Computed values

Mn$_{2}$Rh$_{3}$Sb (10$\bar{1}$0) surface in P$\bar{3}$m1, #164, 7.5-Å-thick slab; DFT-PBEsol; magnetization M: 1.39 Bohr magnetons per atom
GdP, (001) surface slab, approx. thickness 8 Å, La instead of the outermost Gd; DFT-HSE06; magnetization M: 1.16 Bohr magnetons per atom
NpPd$_{2}$Si$_{2}$ (100) surface in I4/mmm, #139, 4.0-Å-thick slab; HISS (remark: not the ground state); magnetization M: 0.83 Bohr magnetons per atom
Nb$_{2}$CoAl$_{3}$ (10$\bar{1}$0) surface in P6$_{3}$/mmc, #194, 4.4-Å-thick slab; DFT-r2SCAN; magnetization M: 0.14 Bohr magnetons per atom
RuCo$_{2}$Ni$_{2}$ (100) surface in C2/m, #12, 10.8-Å-thick slab; DFT-r2SCAN; magnetization M: 1.23 Bohr magnetons per atom
MoO$_{2}$, (111) surface slab, approx. thickness 8 Å, Se instead of the outermost O; PBEsol+SOC; magnetization M: 0.21 Bohr magnetons per atom
Co$_{2}$P$_{2}$O$_{7}$ (010) surface in P2$_{1}$/c, #14, 14.5-Å-thick slab; r2SCAN+rVV10 (remark: not the ground state); magnetization M: 0.55 Bohr magnetons per atom
Sc$_{5}$CoGa$_{4}$ (110) surface in P4/mmm, #123, 6.8-Å-thick slab; DFT-HSE06 (remark: doubtful); magnetization M: 0.07 Bohr magnetons per atom
Li$_{3}$NdBi$_{2}$ (10$\bar{1}$0) surface in P$\bar{3}$m1, #164, 4.0-Å-thick slab; DFT-r2SCAN; magnetization M: 0.56 Bohr magnetons per atom
Pt6Ni5Si in Cmmm, (010) surface, 17.3 Å film; DFT (LDA); magnetization M: 0.31 Bohr magnetons per atom
rock-salt NpTe (110) surface, 10.8-Å-thick slab; r2SCAN+SOC; magnetization M: 2.20 Bohr magnetons per atom
SrV$_{3}$O$_{8}$ (110) surface in C2/m, #12, 9.3-Å-thick slab; DFT-HSE06; magnetization M: 0.08 Bohr magnetons per atom
Mn$_{4}$Cr$_{3}$Ru in Pmmm, #47; DFT-PBEsol (remark: doubtful); magnetization M: 0.25 Bohr magnetons per atom
Ba2UCuO6 in I4/m, (100) surface, 11.4 Å film; DFT-r2SCAN; magnetization M: 0.10 Bohr magnetons per atom
CoNi$_{2}$Al$_{2}$, (001) surface slab, film thickness ~7 Å, plane indexed on the ordered lattice, Ag replacing the outermost Ni atoms; BLYP; magnetization M: 0.04 Bohr magnetons per atom
Rh$_{2}$MoWO$_{10}$ in Pmm2, #25; DFT-r2SCAN (remark: doubtful); magnetization M: 0.10 Bohr magnetons per atom
MnAl$_{4}$ (110) surface in I4/m, #87, 4.4-Å-thick slab; DFT (LDA); magnetization M: 0.45 Bohr magnetons per atom
MnNiSe2 in P-3m1; TM (remark: doubtful); magnetization M: 0.75 Bohr magnetons per atom
NbMnRuIr (110) surface in F$\bar{4}$3m, #216, 8.7-Å-thick slab; TM; magnetization M: 1.00 Bohr magnetons per atom
TiNbVSn (110) surface in F$\bar{4}$3m, #216, 4.5-Å-thick slab; DFT-PBEsol (remark: doubtful); magnetization M: 0.07 Bohr magnetons per atom
MgTb in Pm-3m, (110) surface, 8.0 Å film; DFT-PBEsol; magnetization M: 3.11 Bohr magnetons per atom
MgTiZn$_{2}$, (110) surface slab, approx. thickness 9 Å, Ag instead of the outermost Mg; DFT-PBEsol; magnetization M: 0.12 Bohr magnetons per atom
V$_{4}$AgS$_{8}$ (001) surface in I$\bar{4}$m2, #119, 4.8-Å-thick slab; DFT-HSE06; magnetization M: 0.38 Bohr magnetons per atom
V$_{4}$MoPt$_{5}$ (101) surface in P4/mmm, #123, 10.6-Å-thick slab; DFT-PBEsol; magnetization M: 0.17 Bohr magnetons per atom